Calculated properties

crystal; symmetry; theory; remark; E_f [eV/atom]
Sn₂BiSbS₅; Cm, #8; DFT-PBEsol; -; -0.36
La₄FeRuRh₂Ge₈; Cm, #8; SCAN+rVV10; doubtful: it includes the strain energy of another functional's geometry; -0.84
RuPd₃Si₄; Pm, #6; revTPSS; doubtful: it includes the strain energy of another functional's geometry; -0.64
BaAl₂Te₄; P4/nbm, #125; DFT-HSE06; -; -1.08
SrMg5Te2Se4; C2; AM05; doubtful: it includes the strain energy of another functional's geometry; -1.16
Zr₂Ta₃C₅; R3̄m, #166; DFT-HSE06; -; -0.90
Sb₂SeS₃; Cm, #8; TM; doubtful: it includes the strain energy of another functional's geometry; -0.30
Cu₂HgSiS₃Se; Cm, #8; DFT-HSE06; -; -0.50
In₃AlGaP₅; Pm, #6; SOGGA; -; -0.23
V₈Mo; I4/mmm, #139; DFT-HSE06; doubtful: it includes the strain energy of another functional's geometry; -0.04
BaSrPBr; R3m, #160; PET-OMat-S+D3(BJ) (machine-learned potential); -; -1.70
Bi₂In₂Sb₂Te₉; Cm, #8; r2SCAN+D3(BJ); -; -0.26
Cs4Cu3AgO4; Fmm2; DFT-PBEsol; -; -0.93
Pb₅Se₂Te₃; I4/mmm, #139; DFT (LDA); doubtful: it includes the strain energy of another functional's geometry; -0.39
Ga₄AlBAs₄Sb₂; Cm, #8; BEEF-vdW; -; -0.16
NbW4S10; Cm; DFT-r2SCAN; doubtful: it includes the strain energy of another functional's geometry; -0.98